First-principles data

Formula	Symmetry	System	Method	Remark	Average electron effective mass [m_e]	expt.
orthorhombic cadmium fluoride (CdF2)	Pnma, No. 62	biaxially strained by +3% in the (010) plane, cell otherwise fixed	BLYP	-	0.35	unstrained CdF2 (Fm-3m): electron mass = 0.4 m_e
tetragonal strontium molybdate	-	P = 4 GPa	vdW-DF2	-	2.53	-
sodium chloride (NaCl)	-	(110) biaxial strain, ε = +0.75%	DFT-r2SCAN	-	0.41	-
monoclinic Br2Cl2I2Rb2Te	C2/m, No. 12	-3% uniaxial deformation along [010]	GLLB-SC	doubtful	0.64	-
orthorhombic Ge3Si4Sn	Pmm2, No. 25	-	DFT-PBEsol	-	0.27	-
monoclinic Cd2O8Zr3	C2/m, No. 12	(010) biaxial strain, ε = +1%	DFT-r2SCAN	-	0.49	-
MgPb4SSe4	I4/m	-1% biaxial strain in the (001) plane	DFT-PBEsol	-	0.19	-
tetragonal Hg2MgTe4Zn	I-42m, No. 121	-	DFT-HSE06	-	0.08	-
rhombohedral Al2AsGa3P4	R3m, No. 160	(0001) biaxial strain, ε = +0.5%	DFT-r2SCAN	-	0.36	-
AgC2N3	Cmcm	-	r2SCAN+D3(BJ)	-	0.42	-
triclinic Br3I	P-1, No. 2	P = 2 GPa	HSE06+D3	doubtful	0.31	-
15R-silicon carbide	-	-	GFN1-xTB (tight binding)	-	0.55	electron mass = 1 m_e (15R)
tetragonal AlInTe2	I4/mcm, No. 140	-	TASK	-	0.36	-
KMnCl3	Pm-3m	at 4 GPa	DFT (LDA)	doubtful	2.40	-
tetragonal Bi2Li2O4Se2Zr	I4/mmm, No. 139	-	HLE17	-	0.35	-
triclinic In2PbS5	P1, No. 1	in the unit cell of In2SnS5	DFT-PBEsol	-	0.21	-
rhombohedral As4Ga4HgS	R3m, No. 160	-	DFT-PBEsol	doubtful: the gap is so narrow that the bands may be inverted	0.02	-
trigonal Ge3NiPt2Zr3	P3m1, No. 156	(11-20) biaxial strain, ε = +1%	DFT-PBEsol	doubtful	1.15	-
GaY3N4	C2/m	-	TASK	-	0.35	-
tetragonal H8Si	I-4m2, No. 119	P = 2 GPa	r2SCAN+D3(BJ)	doubtful	0.67	-
monoclinic magnesium metagermanate (MgGeO3)	P2_1/m, No. 11	-	optB88-vdW	-	0.37	-
triclinic C10H12N2O8S2	P-1, No. 2	-	rVV10	doubtful	4.98	-
triclinic C6H4F8N2O6	P-1, No. 2	(100) biaxial strain, ε = +0.8%	HISS	doubtful	7.77	-
triclinic C16H15	P-1, No. 2	-	DFT (LDA)	doubtful	1.89	-